DFT results

compound, symmetry, case, theory, remark, result
PTe, "C2/m, monoclinic", -, r2SCAN+D3(BJ), doubtful: the cell's symmetry or starting geometry may have kept it from a lower structure, lattice constant a 6.711 Å; lattice constant b 3.829 Å; lattice constant c 22.02 Å; density 5.585 g/cm³; mean distance to the nearest neighbour 2.667 Å; mean distance from P to its 3 nearest neighbours 2.632 Å
BaIrRhB2, "I-4m2, tetragonal", "boron-site sulfur, site fraction 1/10", DFT (r2SCAN), -, lattice constant a 3.917 Å; lattice constant c 11.57 Å; mean distance from the doped site to its 4 nearest neighbours 2.343 Å; change in volume per atom 0.723 %